Calculated properties

Calculations on chalcopyrite AGS (I-42d, No. 122) with r²SCAN yield a mass density of 4.66 g/cm^3, a decomposition energy ΔEd (compound minus competing phases) of -71 meV/atom and an E_coh of 3.54 eV/atom. When AgGaS2 (I-42d) is measured, the density is 4.58 g/cm³.

Calculations on Li2Ti4O9 (P3c1, No. 158) with HSE yield a total magnetic moment per atom of 0.0 μB per atom.

With r2SCAN+rVV10, we obtain for HgZnGeTe4 (I-4, No. 82) an average volume per atom of 32 Å³ per atom.

Calculations on 1T-TiTe2 (P-3m1) with r²SCAN yield an rms Fermi velocity of 4.51 10⁵ m/s.

Calculations on Cs2Li3VO4 (Ibam, No. 72) with r2SCAN+U yield an E_f of -2.0 eV/atom.

Calculations on Mg3AlO2 (P63/mmc, No. 194) with r²SCAN yield a mass density of 2.94 g/cm^3, a decomposition energy ΔEd (compound minus competing phases) of 128 meV/atom, an E_coh of 4.26 eV/atom and a total DOS at the Fermi energy of 0.10 per eV per atom.

Calculations on Sn4Sb (C2/m, No. 12) with r²SCAN yield an rms Fermi velocity of 11.84 10⁵ m/s, an intraband plasma frequency for a-axis polarisation of 8.41 eV, an unscreened plasma frequency along b of 7.90 eV and a plasma energy along the c direction of 8.23 eV.

Calculations on NaMoO3 (P-1, No. 2) with r²SCAN yield an E_f of -2.1 eV/atom.

Calculations on the (021) facet of ordered Cu2Se2.5S0.5 (Pmmn, No. 59) with r²SCAN yield a work function of 5.3 eV.

With r2SCAN with spin-orbit coupling, we obtain for Rh6VO4(PO4)5 (Amm2) a VBM spin splitting (r2SCAN) of 2 meV, a VBM k-linear spin-splitting strength (r2SCAN+SOC) of 0.06 eV Å, a relative weight of the Rashba component in the r2SCAN valence-band-edge spin texture of 63 %, a r2SCAN share of the spin texture along one axis near the VBM of 98 % and a r2SCAN overall share of valence-band-edge spins along a single axis of 98 %.

With r2SCAN+rVV10, we obtain for Pb6CdTe7 (R-3, No. 148) a bulk modulus B of 46 GPa.

With r²SCAN, we obtain for GaO (Imm2) a bulk modulus B of 77 GPa.

With r²SCAN, we obtain for YMnNbO6 (Cm, No. 8) a total magnetic moment per atom of 0.0 μB per atom.

With Boltzmann equation in PET-MAD, on a structure that the potential relaxed and DFT didn't, we obtain for BaMg2P2 (P-3m1, No. 164) (temperature: 300, grain: 50) a mean phonon thermal conductivity κph at 300 K and 50 nm grain size from the Boltzmann transport equation with a machine-learned interatomic potential of 3.14 W m-1 K-1.

With r²SCAN, we obtain for bismuth oxytelluride (P-3m1, No. 164) an average volume per atom of 21 Å³ per atom.

Calculations on VMoO5F (P21, No. 4) with r²SCAN yield an average volume per atom of 13 Å³ per atom.

With isotropic Eliashberg theory in r2SCAN, we obtain for TbAl2Ge2 (P-3m1, No. 164) a superconducting transition temperature from isotropic Eliashberg theory of 0.0 K.

With r²SCAN, we obtain for Nb6MoB8C3 (P-3m1) an elastic shear modulus of 196 GPa and an elastic modulus of 484 GPa.

With time-dependent LDA, we obtain for vanadium diphosphide (C2/m, No. 12) an energy of the dominant peak in the electron energy-loss spectrum from time-dependent DFT of 21.9 eV.

Calculations on the (112) facet of Zr2NbTe7 (I4/mmm, No. 139) with r2SCAN+rVV10 yield a specific surface energy of 0.8 J m⁻².

With r²SCAN, we obtain for Hf3NbN4 (Pm-3m, No. 221) an E_f of -1.7 eV/atom.

With r²SCAN, we obtain for LiAgIn2Se4 (I-4, No. 82) a total magnetic moment per atom of 0.0 μB per atom.

With Boltzmann equation in r2SCAN+D4, we obtain for 2H-vanadium ditelluride (temperature: 300) a mean relative phonon linewidth at 300 K (dispersion-corrected r2SCAN) of 1.0 % and a ratio of coherence conductivity κc to total lattice thermal conductivity κL at 300 K (BTE with the r2SCAN functional) of 0.00 %.

With r²SCAN, we obtain for Ta5Re4Ni (P4/m, No. 83) a mass density of 17.86 g/cm^3, a decomposition energy ΔEd (compound minus competing phases) of 74 meV/atom, an E_coh of 7.76 eV/atom and a total DOS at the Fermi energy of 0.29 per eV per atom.